DFT results

At the DFT (PBEsol) level, the band of the Si-O stretch of OH bonded to Si (mixed with the motion of the slab's own bonds; bend of OH bonded to Si; the higher in wavenumber of 2 such; 5 modes per cell) at the reacting site before the step Sn-O-H* + HfCl4 → Sn-O-HfCl3* + HCl (earlier: SnCl4 binds at O-H and loses Cl as HCl, then H2O replaces the grafted group's Cl with OH, releasing HCl (three times)) on hydroxylated (101) face of α-cristobalite SiO$_{2}$ with 4.9 OH nm⁻² present as single silanols (cell area 1.6 nm²) (remark: such values missed their lab check in r2SCAN+rVV10) shows a harmonic vibrational frequency (intensity-weighted average) of 958 1/cm.
According to r2SCAN+rVV10, the band of the antisymmetric Sn-H stretch of SnH3 bonded to Si (one mode per cell) at the reacting site after the step SnH4(g) → SnH3* + H* (at two bonded surface atoms (bare Si and bare Si)) on otherwise H-terminated Si(110) (cell area 1.3 nm²) (remark: the product may have lower forms) has a harmonic frequency of 1898 1/cm, a 0→1 transition wavenumber (Morse oscillator estimate) of 1834 1/cm and a harmonic band position after H → D exchange of 1349 1/cm.
According to rev-vdW-DF2, the band of the O-H stretch of OH bonded to two Hf (one mode per cell) at the reacting site before the step O-H* + O-HfCl3* → (O)2HfCl2* + HCl (earlier: HfCl4 binds at O-H and loses Cl as HCl; one surface proton had also moved) on hydroxylated (001)-oriented monoclinic HfO$_{2}$ surface with 7.6 × 10¹⁴ bridging OH/cm² (cell area 1.1 nm²) (remark: such values missed their lab check in r2SCAN+rVV10) has a harmonic frequency of 3699 1/cm.